Calculated properties

Rb4PbBr6 [R-3c] by r2SCAN+rVV10 -> electric field gradient V$_{zz}$ at Pb -1.31 ×10²¹ V/m², quadrupole asymmetry parameter for lead 0.00, electric field gradient V$_{zz}$ at Br 9.56 ×10²¹ V/m², quadrupole asymmetry parameter for bromine 0.28, Br NQCC (absolute value) 71.4 MHz, highest zero-field quadrupole resonance frequency of the Br nuclei 36.1 MHz
C17H14O3 [Cmc21] by r2SCAN+rVV10 -> shear modulus μ 5.6 GPa, Young's modulus (Y) 14.6 GPa, Poisson ratio 0.30, ρ 1.47 g/cm3, bulk modulus B 11.9 GPa, elastic anisotropy (universal index) 1.5
TlCoCrCl$_6$ [#5] by r2SCAN+U+rVV10 -> convex hull distance ΔE$_{hull}$ 41 meV atom⁻¹, ρ 3.73 g/cm3, formation energy per atom including spin-orbit coupling -1.204 eV atom⁻¹
Zr$_6$RuRh$_5$ [#65] by DFT-r2SCAN -> Zr 4d PDOS per atom integrated over occupied states 2.9, Zr 4d-band center vs. E$_F$ (occupied states) -3.06 eV, Ru 4d PDOS per atom integrated over occupied states 7.4, Ru 4d-band center vs. E$_F$ (occupied states) -2.83 eV, Rh 4d PDOS per atom integrated over occupied states 8.3, Rh 4d-band center vs. E$_F$ (occupied states) -3.28 eV
KFe(CO3)2 [R-3] by DFT-HSE06 -> theoretical E$_g$^dir 3.67 eV
YbRhAl [#62] by DFT-r2SCAN -> L* value 79, a* (CIELAB colour) -1, CIELAB b* (+ yellow, − blue) 1, chroma (C*$_{ab}$) 1
NiAuSe$_4$ [#10] by DFT-r2SCAN -> density of states at the Fermi level with spin-orbit coupling 0.24 per eV per atom
Cr$_2$O$_5$ [#59] by r2SCAN+U+rVV10 -> electric field gradient V$_{zz}$ at Cr 10.7 ×10²¹ V/m², quadrupole asymmetry parameter for chromium 0.50, Cr NQCC (absolute value) 38.8 MHz, highest zero-field quadrupole resonance frequency of the Cr nuclei 20.2 MHz